{"formula": "YFe4Si2", "sg": "Pnnm", "case": "(110) surface", "xc": "r²SCAN", "surface energy [J/m2]": 1.87}
{"formula": "orthorhombic IrTaO₅", "sg": "Pmma", "xc": "r2SCAN+rVV10", "volume [Å³/atom]": 11.6}
{"formula": "monoclinic tellurium disulfide", "sg": "C2", "case": "(100) face", "xc": "r2SCAN+D4", "ionization energy [eV]": 5.60}
{"formula": "monoclinic In₂GeS₅", "sg": "C2/m", "xc": "r2SCAN+rVV10", "density [g/cm³]": 4.24, "energy above competing phases [meV/atom]": 13, "cohesive energy [eV/atom]": 3.71}
{"formula": "rhombohedral Co₂NbMoS₆", "sg": "R3̄m", "xc": "r2SCAN+rVV10", "net moment [μB/atom]": 0.04}
{"formula": "monoclinic RbLi(NO₃)₂", "sg": "Pc", "case": "start: r²SCAN", "xc": "derived from DFT (r2SCAN)", "band gap of the r2SCAN run from which G0W0 starts [eV]": 3.84}
{"formula": "orthorhombic ScTi₂N", "sg": "Cmmm", "xc": "r2SCAN with the coupling to phonons", "Sommerfeld coefficient γ in r2SCAN [mJ/(mol K²)]": 12.67}
{"formula": "r-boron monosulfide", "xc": "diffusion Monte Carlo on cohesion (with LDA's fixed nodes, against r2SCAN+rVV10)", "correction by diffusion Monte Carlo to the cohesive energy [eV per atom]": -0.25}
{"formula": "monoclinic Y₄MnFe₂GaO₁₂", "sg": "P2₁/c", "xc": "HSE06", "computed band gap with spin-orbit coupling [eV]": 2.67}
{"formula": "monoclinic Ti₂Mo₂C₃", "sg": "C2/m", "xc": "r²SCAN", "volume [Å³/atom]": 11.3}
{"formula": "trigonal Ti₂Mn₃Sb", "sg": "P3̄m1", "xc": "revTPSS", "net moment [μB/atom]": 0.33}
{"formula": "monoclinic V₃PdSb₃", "sg": "C2/c", "xc": "r2SCAN+rVV10", "density [g/cm³]": 7.71, "cohesive energy [eV/atom]": 4.24, "states at Fermi level [per eV per atom]": 0.529}
{"formula": "alpha-mercuric chromate", "xc": "HSE06", "computed least direct gap [eV]": 3.23, "computed band gap with spin-orbit coupling [eV]": 3.21}
{"formula": "rhombohedral KClF₆", "sg": "R3̄", "case": "(31̄2̄1) face", "xc": "r²SCAN", "surface energy [J/m2]": 0.16}
{"formula": "hexagonal BaTa₃Zn₅", "sg": "P6̄m2", "xc": "r²SCAN", "volume [Å³/atom]": 20.5}
{"formula": "orthorhombic SrCa₂BiN₃", "sg": "Imm2", "xc": "r²SCAN", "net moment [μB/atom]": 0.00}
{"formula": "monoclinic FeCrTe₅", "sg": "P2₁/c", "xc": "r2SCAN+rVV10", "remark": "the magnetic order is undecided", "largest atomic moment [μB]": 3.22, "magnetisation [T]": 0.19, "size of the spin polarisation at Fermi level [%]": 54, "lead of parallel spins over the best other order [meV per magnetic atom]": -28}
{"formula": "tetragonal cesium monosilicide", "sg": "I4₁/acd", "case": "(001) face", "xc": "r²SCAN", "remark": "may be polar", "surface energy [J/m2]": 0.35}
{"formula": "trigonal V₁₀Si₆B", "sg": "P3̄1m", "xc": "r²SCAN", "energy of formation [eV/atom]": -0.67}
{"formula": "hexagonal TiMnGe", "sg": "P6̄2m", "xc": "r²SCAN", "net moment [μB/atom]": 0.86}
{"formula": "YAgTa2Te6", "sg": "P63/mcm", "xc": "r2SCAN+rVV10", "energy of formation [eV/atom]": -0.41}
{"formula": "hexagonal ThMn₂Al₃", "sg": "P6/mmm", "xc": "r²SCAN", "net moment [μB/atom]": 1.12}
{"formula": "monoclinic Ag₃PtSbTe₄", "sg": "Pc", "xc": "r2SCAN+rVV10", "energy of formation [eV/atom]": -0.12}
{"formula": "orthorhombic iron(II) bromide", "sg": "Pbcn", "xc": "r2SCAN+U+rVV10", "density [g/cm³]": 4.88, "experiment": "FeBr2 (phase not stated): density = 4.636 g/cm³ (298 K, hexagonal crystals)"}
{"formula": "trigonal MgAg₄Bi₂", "sg": "P3", "xc": "r2SCAN+rVV10", "volume [Å³/atom]": 24.7}
{"formula": "triclinic WOI₂", "sg": "P1̄", "xc": "HSE06+D3", "volume [Å³/atom]": 30.9}
{"formula": "rhombohedral LuCu₃CrTc₃O₁₂", "sg": "R3̄", "xc": "r2SCAN+U", "largest atomic moment [μB]": 2.35, "magnetisation [T]": 0.17, "lead of parallel spins over the best other order [meV per magnetic atom]": -166}
{"formula": "orthorhombic CdBeSe₂", "sg": "Pna2₁", "xc": "r2SCAN+rVV10", "energy of formation [eV/atom]": -0.81}
{"formula": "tetragonal NbWB₂", "sg": "I4₁md", "case": "plane: (0 0 1), along: 1 0 0", "xc": "r²SCAN", "ideal shear strength of the (001) planes along a [GPa]": 33.2, "shear strain at the peak stress [%]": 22}
{"formula": "In2AlAsP2", "sg": "P1", "xc": "r2SCAN+rVV10", "density [g/cm³]": 4.46, "energy above competing phases [meV/atom]": 19, "cohesive energy [eV/atom]": 3.66}
{"formula": "monoclinic Ag₂TaXeF₁₁", "sg": "Cm", "xc": "r2SCAN+rVV10", "bulk modulus [GPa]": 39}
{"formula": "tetragonal Cu₂MgSiTe₄", "sg": "I4̄", "xc": "r2SCAN+rVV10", "volume [Å³/atom]": 27.4}